Computed values

PtAg3 [Pm-3m], iron-for-platinum substitution (Fe_Pt), 1 of 8 replaced
functional: LDA
N(E) within ~0.4 eV of EF: 0.429 states/eV per atom
DOS spin polarization near EF: -32.14 %
M_tot per cell: 3.161 μ_B
maximum local spin moment: 3.128 μ_B

Mo4Rh5Zn [P4/mmm], (101) face, d_slab = 5.4 Å
functional: r²SCAN
N(E) within ~0.2 eV of EF: 0.863 states/eV per atom

Ga2TeS [Cm], zinc-for-gallium substitution (Zn_Ga) (site 1 of 6), 1 of 18 replaced
functional: LDA
remark: doubtful
M_tot per cell: 0.496 μ_B
maximum local spin moment: 0.138 μ_B

Ta7Nb5 [Cmmm]
functional: HSEsol
N(E) within ~0.4 eV of EF: 1.141 states/eV per atom

LaNiRuGe2 [I-4m2], (100) face, d_slab = 10.2 Å
functional: GGA-PBEsol
N(E) within ~0.2 eV of EF: 0.481 states/eV per atom

Au6Cu7 [R-3m]
functional: GGA-PBEsol
stiffness matrix element C33: 278.7 GPa
stiffness matrix element C44: 19.76 GPa
polycrystalline Poisson's ratio ν (Hill average): 0.418
polycrystalline longitudinal elastic wave velocity vl: 3.700 km s⁻¹
polycrystalline transverse sound velocity: 1.391 km s⁻¹
θD from the mean sound velocity: 195.1 K

Rb2NbBr4I2 [I4/mmm], neutral Rb vacancy, 36-atom cell, from the pure elements
functional: rev-vdW-DF2
remark: doubtful: it includes the strain energy of another functional's geometry
energy of formation: 2.99 eV

ScAuIn5 [P4/mmm], neutral indium antisite on the gold site (In_Au), 28-atom simulation cell, with respect to the elemental phases
functional: MACE-MPA-0 (machine-learned potential)
remark: doubtful: it relaxed to a cell whose proportions differ from the given one's by over 8%
energy of formation: 1.29 eV

Mg2AgInS4 [Cm], (010) face, d_slab = 8.1 Å
functional: HSE06
theoretical E_gap: 2.60 eV

Zr2NbTe6 [C2/m], 2D sheet, 2 layers thick
functional: r²SCAN+D3(BJ)
cleaving energy: 0.39 J/m^2

FeMnAl2 [P4/mmm], neutral iron antisite on the manganese site (Fe_Mn), 32-atom simulation cell, with respect to the elemental phases
functional: SCAN+rVV10
remark: doubtful: it includes the strain energy of another functional's geometry
energy of formation: -2.02 eV

Ca2TiPt3Si4 [P-4m2], neutral vacant silicon site (Va_Si) (site 2 of 3), 40-atom simulation cell, with respect to the elemental phases
functional: HSE06
remark: doubtful: it includes the strain energy of another functional's geometry
energy of formation: 1.41 eV

MoAl5 [C2/c], antimony-for-molybdenum substitution (Sb_Mo), 1 of 6 replaced
functional: GGA-PBEsol
substitution energy E_sub: 4.05 eV

MgLa2PtO6 [P21/c]
functional: r²SCAN+D3(BJ)-ATM
harmonic mean of the directional hole effective masses: 2.036 m₀

Mn2Fe2Co [I4/mmm], rhenium-for-manganese substitution (Re_Mn), 1 of 10 replaced
functional: GGA-PBEsol
length of lattice vector a: 2.783 angstrom
lattice parameter c: 14.27 angstrom
average distance from the dopant site to its 14 nearest neighbors: 2.619 angstrom
relative change in volume per atom: 1.848 %

NbFeNiGa [I-4m2], (100) face, d_slab = 3.8 Å
functional: r²SCAN+rVV10
N(E) within ~0.2 eV of EF: 0.703 states/eV per atom

Hf2TiSe2Te4 [C2/m], 2D sheet, thickness 1 layer
functional: LDA
work function φ: 5.20 eV

TaRuCo2 [I4/mmm], (100) face, d_slab = 9.2 Å
functional: HSE06
work function φ: 4.40 eV

teepleite (Na2H4BO4Cl), bromine-for-chlorine substitution (Br_Cl), 1 of 4 replaced
functional: r²SCAN
substitution energy E_sub: 0.53 eV

Co3Pt5 [P4/mmm], (110) face, d_slab = 7.6 Å
functional: BEEF-vdW
N(E) within ~0.2 eV of EF: 1.281 states/eV per atom
DOS spin polarization near EF: -52.96 %
maximum local spin moment: 2.056 μ_B

La3GaO [P4/mmm]
functional: r²SCAN
length of lattice vector a: 3.820 angstrom
lattice parameter c: 8.357 angstrom

TaPt4Zn3 [P4/mmm]
functional: r²SCAN
formation energy from the elements: -0.65 eV atom⁻¹

Mg2Hg3Te3SSe [C2221]
functional: HSE06
theoretical E_gap: 0.87 eV

Hf2Cr3Si [P63/mmc], yttrium-for-hafnium substitution (Y_Hf), dopant: Y, 25%
functional: LDA
N(E) within ~0.4 eV of EF: 0.948 states/eV per atom

Ba2HfNbO6 [I4/mmm]
functional: PBEsol+DMFT
maximum PM-phase persistent d-shell moment: 0.392 μ_B
max. instantaneous d moment: 1.478 μ_B

CaF2-type platinum dialuminide, (311) face, d_slab = 10.7 Å
functional: r²SCAN+SOC
remark: doubtful: it includes the strain energy of another functional's geometry
surface energy σ: 1.89 J/m^2

Hf9In2Ga25 [Imm2], intermediate defect pair
functional: GGA-PBEsol
N(E) within ~0.4 eV of EF: 0.276 states/eV per atom
pair interaction energy E_int (negative values indicate attraction): -0.053 eV

Sr2PdZn [R3m]
functional: GGA-PBEsol
lowest optical-branch frequency at the BZ center (negative for an imaginary mode): 72.73 cm-1

D03 triiron aluminide, lithium-for-iron substitution (Li_Fe) (next to 8 Fe), 1 of 24 replaced
functional: TASK
N(E) within ~0.4 eV of EF: 0.668 states/eV per atom
DOS spin polarization near EF: -57.33 %
M_tot per cell: 60.68 μ_B
maximum local spin moment: 2.807 μ_B

Re4CrSi3 [I4/mcm]
functional: TASK
N(E) within ~0.4 eV of EF: 0.700 states/eV per atom

TaCoNiSi3 [R3m], (11-20) surface, 9.6 Å film
functional: r²SCAN
mean nearest-neighbour (NN) spacing: 2.297 angstrom
geometric slab thickness excluding atomic radii: 7.840 angstrom
shortest interatomic distance d_min: 2.244 angstrom

Y8Ti, (100)-oriented film, roughly 10 Å in thickness, a {110} face of the cubic parent, outermost yttrium substituted with scandium
functional: LDA
N(E) within ~0.2 eV of EF: 1.984 states/eV per atom